First-principles data

amorphous HfO2 with 6.7 OH per nm², reaction [C2H3O2]* + Hf(NEtMe)4 → NEtMe* + [C2H3O2]Hf(NEtMe)3* (Hf(NEtMe)4 = tetrakis(ethylmethylamido)hafnium) at a full inhibitor layer of acetic acid (bound by AcOH + OH* → C2H3O2* + H2O; 6.7 per nm²), less one molecule per cell,, 1.19 nm² cell
functional: HSE06-D3(BJ)//r2SCAN+rVV10
remark: not checked against measurements; an unconfirmed saddle; crowded by its periodic images; one patch of a glass that a learned potential made
activation barrier from the adsorbed state: 2.00 eV

capture of a free electron by vapor-phase Ni(CO)4 with dissociation to Ni(CO)3⁻ + CO
functional: r2SCAN-D4//ωB97X-D3(BJ)
remark: not checked against measurements; the double hybrid and the other functionals disagree
minimum energy thermochemically required for the reaction at 0 K: -0.08 eV

rutile tin dioxide, Ir atom occupying a Sn lattice site
functional: hybrid DFT (HSE06)
free-to-bound emission linewidth at 300 K (hole capture in charge state 0): 0.56 eV

aqueous cleavage of the Ga-O bond of [Ga(OH)3-OSi(OH)3]⁻ (a cluster model of a silicate of Ga) by HF with H3O⁺, 3 extra explicit H2O, [preassociated etchant] = 1 M, via initial coordination of the entering group to the metal
functional: LC-ωPBE-D3(BJ)/SMD//B3LYP-D4
remark: this method missed its lab check; includes the metal's uptake of water; the metal may hold too few waters; forms with a further bridge, which can be much lower, were left out
Gibbs free energy of the reactant complex relative to the separated reactants at 25 °C: -40.2 kJ mol⁻¹
Gibbs free energy of the first transition state (Ga-F bond formation) relative to the separated reactants at 25 °C: -12.9 kJ mol⁻¹
Gibbs free energy of the first intermediate (bond intact, new non-water ligand on the metal) relative to the separated reactants at 25 °C: -49.7 kJ mol⁻¹
relative free energy of the second transition structure (H transfer) at 25 °C, with the sum of the isolated reactants set to zero: -39.0 kJ mol⁻¹
Gibbs free energy change at 25 °C from the separated reactants to the second intermediate, with the bond intact and a new non-water ligand on the metal center: -39.0 kJ mol⁻¹
G(TS3, Ga-O breaking) − ΣG(isolated reactants) at 25 °C: -23.3 kJ mol⁻¹

single Mo adatom at a close-packed step on Mo(110) with In in every other edge site
functional: transition-state theory on RPBE with r2SCAN+rVV10's prefactor
remark: the same calculation in r2SCAN+rVV10 missed its lab check on barriers; the adatom is metastable, as it's lower once it enters or rearranges the surface; the added element's arrangement is assumed
per-path rate constant for hopping along the foot of the step at 25 °C: 0.036 s⁻¹
per-path rate constant for hopping along the foot of the step at 100 °C: 21 s⁻¹
per-path rate constant for hopping along the foot of the step at 250 °C: 29000 s⁻¹
per-path rate constant for hopping along the foot of the step at 400 °C: 1.6e+06 s⁻¹

amorphous oxide with a metal composition of In:Ga:Zn = 1:1:4, O atom (bonded to 1 In and 3 Zn; 3.44 Å from the defect) at interstitial H (charge +1; as a hydroxyl; nearest metals Ga at 2.5 Å, Zn at 2.5 Å, Zn at 2.5 Å, Zn at 2.6 Å and Zn at 2.9 Å)
functional: DFT (r2SCAN)
remark: such values missed their lab check; a learned potential made the glass
oxygen-17 quadrupolar coupling C_Q: -1.98 MHz
quadrupole asymmetry parameter η: 0.77

amorphous InGaZnO4 of low density (4.75 g/cm³), Ga atom (bonded to 4 O at 1.81 to 1.86 Å), defect-free, quenched sample 4
functional: r2SCAN with semicore states
remark: such values missed their lab check; a learned potential made the glass
⁷¹Ga quadrupole coupling C_Q (eQV_zz/h): 19.1 MHz

wurtzite Al0.67Sc0.33N(0001) film sandwiched between two Al(111) electrodes under short-circuit boundary conditions, 8 cation planes thick, ordered alloy with zigzag chains of the rarer cation, fcc Al strained to fit the film, abrupt single-domain model, with 1/3 O added for each outermost cation at its top interface, at the top electrode
functional: TASK on r2SCAN+rVV10 geometries
remark: the same calculation in r2SCAN+rVV10 missed its lab check; an electrode reconstructed; includes any change in the interface's bonding
ΔφBn on switching P from pointing toward the electrode to pointing away from it: 1.36 eV

dried amorphous SiO2, with strained, exposed Si and 1.4 free OH per nm², C atom (bonded to 3 H, and to Si of the surface) of intact adsorbed AlMe3, coverage 0.69 per nm²
functional: r2SCAN on r2SCAN+rVV10 geometries
remark: one small patch, and a learned potential made the glass; the surface is metastable, as it has a lower form; partly dissociated, with a bond stretched by over 18%; at best metastable, as a reacted form is lower
ground-state QTAIM charge of C: -0.85 e
q_Bader(C) with the core hole (hole charge included): -1.47 e
extra electrons in the adsorbate's Bader volumes with the core hole relative to the ground state (overestimate of charge transfer): 0.19

Ru(CH3C(CH2)C(CH2)CH2) surface species on the (10-15) facet of Ru
functional: rev-vdW-DF2
net adsorbate charge (Bader partitioning of the electron density): -0.38 e
change in work function due to adsorption of one adsorbate per 1.35 nm²: -0.51 eV
top harmonic vibrational frequency of the adsorbed species: 3084 cm-1

Al1 Zr1 (space group Cmcm), complex of one Zr atom on an Al site and one Al vacancy
functional: RPBE + transition-state theory with r2SCAN vibrations
remark: the same calculation in r2SCAN missed its lab check on diffusion in compounds
log10 of the defect diffusion coefficient along the c axis in cm²/s at 300 °C: -10.9

clean W(110) surface, reaction Hf(NMe2)4 → C8H23HfN4* + H* (by C-H scission; Hf(NMe2)4 = tetrakis(dimethylamido)hafnium) at a full inhibitor layer of 1-hexyne (bound by BuCCH → C6H9* + ½ H2; 5.4 per nm²), 1.48 nm² supercell, gas pressure 10 Pa
functional: transition-state theory on rev-vdW-DF2//r2SCAN+rVV10
remark: not checked against measurements; from a constrained structure, not a true saddle; the final products' energy is unknown; with estimated vibrations
log10 of the net rate per site in s⁻¹ at 150 °C, ignoring competing reactions: -59.7
log10 of the net rate per site in s⁻¹ at 250 °C, ignoring competing reactions: -49.6
log10 of the net rate per site in s⁻¹ at 350 °C, ignoring competing reactions: -42.7

bixbyite indium oxide, H interstitial adjacent to a C atom occupying an O lattice site, charge +1, C1 symmetry, local vibrational mode: the 2nd highest of 6, a bend or wag of H across its bond to C
functional: RPBE at r2SCAN's lattice
harmonic wavenumber: 1237 cm-1

cleavage of the Ga–O bond by aqueous OH⁻ in the GaF2(H2O)-OGa(OH)2(H2O) cluster model of Ga2O3, 1 M etchant, +3 explicit H2O, hydrolytic cleavage
functional: ωB97M-V/C-PCM//B3LYP-D4
remark: this method missed its lab check; includes the metal's uptake of water; the metal may hold too few waters; forms with a further bridge, which can be much lower, were left out
Gibbs free energy of the reactant complex relative to the separated reactants at 25 °C: -98.3 kJ mol⁻¹
ΔGTS relative to the free reactants for Ga–O bond scission at 25 °C: -71.3 kJ mol⁻¹
free energy of the product complex with respect to the isolated reactants at 25 °C: -71.7 kJ mol⁻¹

diamond cubic silicon (space group Fd-3m), substitutional Zn adjacent to substitutional Zn, charge 0, spin 1, about D3d symmetry, nucleus: Si with 4 Si at 2.36 Å, 3.83 Å from the atom with the most spin, mean of 6 alike
functional: DD-PBE0 on HSE06 geometries
remark: the ground state is unsure; probably depends on the cell's size; the isotropic part lacks core polarization
²⁹Si a_iso: -1.70 MHz
²⁹Si anisotropic hyperfine parameter b (with A∥ = a + 2b): -1.09 MHz

aqueous-phase conversion of [HfCl2(OH)2(H2O)2] to [HfCl3(OH)(H2O)2] with uptake of Cl⁻ and H⁺ and release of H2O
functional: PBE0-D3(BJ)/SMD//B3LYP-D4 with no outer waters and a literature proton hydration energy
remark: not checked against measurements, and ωB97M-V/SMD's mean absolute error on binding constants is 8.1 log units
logarithmic equilibrium constant log K at 25 °C: 7.2

CsCl-type RhZn, geometry optimized at the r²SCAN level
functional: DFT (r2SCAN)
mean Fermi velocity vF: 7.97 ×10⁵ m/s

boron nitride (space group F-43m), Ge atom occupying a B lattice site, N_defect = 1e20 cm^-3, charge state +1, free-carrier scattering omitted
functional: r2SCAN + T-matrix and Boltzmann transport
remark: this method missed its lab check on dopants that give free carriers; the defect's scattering is probably a little low
LTC at 300 K with the defect modelled solely by changes in interatomic force constants: 597 W/m·K

gas-phase dissociative electron attachment e⁻ + CF3C≡CH → CF2CCH⁻ + F, parent molecule: 3,3,3-trifluoropropyne
functional: B2GP-PLYP-D3(BJ)//ωB97X-D3(BJ)
remark: not checked against measurements
minimum energy thermochemically required for the reaction at 0 K: 3.83 eV

rhombohedral antimony telluride (space group R-3m), Ge atom occupying a Te lattice site, at the 6c position, 3 × Sb at ⟨d⟩ = 3.00 Å, under the growth limit most favourable to the dopant (Δμ_Ge = 0 eV, Δμ_Te = -0.22 eV, zero = pure element)
functional: r2SCAN+rVV10 with HSE06 band edges
remark: an unsure finite-size correction; not checked against measurements
E_f(q = -2, EF = E_VBM): 1.12 eV
formation energy ΔEf with the Fermi level at the center of the bandgap: 0.69 eV

AlMe3 adsorbed on hydroxylated α-Al2O3(1-102), with 4.1 terminal OH and 4.1 bridging OH per nm², molecular adsorption, coverage 0.82 nm⁻²
functional: r2SCAN+rVV10
remark: not checked against measurements; counts from the monomer, though the vapour can be largely dimers; at best metastable, as a reacted form is lower in r2SCAN+rVV10
binding energy to the surface (negative if bound): -1.87 eV

4H-silicon carbide (space group P63mc), B atom occupying a C lattice site, k configuration on the C sublattice, M(q = +1) = 2 μ_B, M(q = 0) = 1 μ_B
functional: DD-r2SCAN
remark: such barriers missed their lab check, and real ones can be far lower
classical hole trapping barrier from configuration-coordinate potential energy curves, defect charge 0 before capture: 0.00 eV
Marcus barrier for valence-band hole capture by the 0 charge state: 0.01 eV

amorphous In-Zn mixed oxide with a molar In-to-Zn ratio of 1:2, O atom (bonded to 1 In and 3 Zn; 3.67 Å from the defect) at an O vacancy (charge +2; the missing O was bonded to 3 In and 2 Zn; nearest metals Zn at 2.2 Å, In at 2.4 Å, In at 2.4 Å, Zn at 2.4 Å and In at 2.6 Å)
functional: LAK on r2SCAN geometries
remark: such values missed their lab check; a learned potential made the glass
oxygen-17 quadrupolar coupling C_Q: 2.14 MHz

amorphous In-Zn mixed oxide with a molar In-to-Zn ratio of 1:1, O atom (bonded to 3 In and 1 Zn; 2.73 Å from the defect) at an O vacancy (charge +2; the missing O was bonded to 3 In and 1 Zn; nearest metals Zn at 2.1 Å, In at 2.4 Å, In at 2.6 Å, In at 2.7 Å and Zn at 2.8 Å)
functional: LAK on r2SCAN geometries
remark: such values missed their lab check; a learned potential made the glass
oxygen-17 quadrupolar coupling C_Q: 2.71 MHz

c-[CCCHCHCH]* → CCHCHCHC* on Rh(211)
functional: harmonic transition-state theory on r2SCAN+rVV10//rev-vdW-DF2
remark: the same calculation in rev-vdW-DF2 missed its lab check on barriers; the slab's lower magnetic state isn't used
log10 of the rate constant of the forward reaction in s⁻¹ at 200 °C: 9.1
log10 of the rate constant of the forward reaction in s⁻¹ at 300 °C: 9.8
log10 of the rate constant of the forward reaction in s⁻¹ at 400 °C: 10.4
log10 kr (s⁻¹) for the reverse reaction at 300 °C: 0.4

clean Cu(111) surface, HfCl4 adsorbed on a full inhibitor layer of ethanol (bound by EtOH → C2H5O* + ½ H2; 4.7 per nm²), less one molecule per cell,, surface cell area 1.48 nm²
functional: transition-state theory on optB88-vdW//r2SCAN+rVV10
remark: not checked against measurements; includes a rearrangement of the surface; the inhibitors move aside, over an unknown barrier; with estimated vibrations
Arrhenius activation energy of molecular desorption at 250 °C: 2.24 eV
log10(k_des/s⁻¹) for molecular desorption at 150 °C: -9.9
log10(k_des/s⁻¹) for molecular desorption at 250 °C: -4.8
log10(k_des/s⁻¹) for molecular desorption at 350 °C: -1.3

a free-standing (100) film of 6 cation layers cut from rutile (P42/mnm) TiO2, at +2% biaxial strain, bare
functional: r2SCAN+rVV10
remark: not checked against measurements
cation layer 1 effective coordination number (layers numbered from the surface, mean of top and bottom): 4.3
cation layer 2 effective coordination number (layers numbered from the surface, mean of top and bottom): 5.6
cation layer 3 effective coordination number (layers numbered from the surface, mean of top and bottom): 5.7

hcp Ru(0001) / 3.5 O atoms per nm² / fcc Rh(111) junction, stacking listed from the bottom, up to 0.3% strain, close-packed rows aligned
functional: DFT (r2SCAN)
remark: an idealized interface; a lower structure may exist
mean Bader net charge q of the O atoms in the interfacial layer: -0.82 e
shortest O–Ru interatomic distance: 1.94 Å
shortest O–Rh interatomic distance: 1.93 Å

non-polar orthorhombic HfO2 (space group Pbcn) co-doped with 6.25 cat.% Y and 6.25 cat.% Nb, no applied stress, one SQS realization with cell contents Hf28Y2Nb2O64
functional: HSE06 on r2SCAN+rVV10 geometries
remark: not checked against measurements
shift of the highest occupied level from its position in the polar Pca2_1 phase, using anion alignment: -0.36 eV
anion-aligned conduction band edge, with the polar Pca21 phase's conduction band edge as zero: 0.15 eV

gaseous RhMeF, name: fluoro(methyl)rhodium
functional: ωB97X-D3(BJ)
vibrational zero-point energy: 1.008 eV
lowest harmonic wavenumber ν̃_min: 110 cm-1
highest harmonic frequency ω_max: 3148 cm-1

amorphous SiCN:H with a hydrogen content of 39 at.% (simulation cell Si36N22C28H54), reaction Si-H + H2S → Si-SH + H2 of one molecule with one Si-H bond, at a representative 1.5 Å Si–H bond, with the attacked Si coordinated by 1 H, 1 N and 2 C, and the leaving H by 1 Si
functional: transition-state theory on r2SCAN+rVV10
remark: not checked against measurements; the glass is a bond-switching model; no tunnelling or back reaction
log10(A/s⁻¹) at 25 °C (ZPE term included in A): 12.9
log10 of the first-order rate constant in s⁻¹ at 400 °C for a molecule adjacent to the bond: -4.0
log₁₀ k_eff (effective rate per bond in s⁻¹, equilibrium with 1 bar gas, 400 °C): -7.6
log10(A/s⁻¹) at 400 °C (ZPE term included in A): 12.1
log10 of the first-order rate constant in s⁻¹ at 900 °C for a molecule adjacent to the bond: 2.6
log₁₀ k_eff (effective rate per bond in s⁻¹, equilibrium with 1 bar gas, 900 °C): -2.0

gas-phase dissociation CoH(CO)4⁻ (rearranged) → Co(CO)4 + H⁻
functional: ωB97M-V//ωB97X-D3(BJ)
remark: not checked against measurements; the double hybrid and the other functionals disagree
dissociation energy D_0: 2.09 eV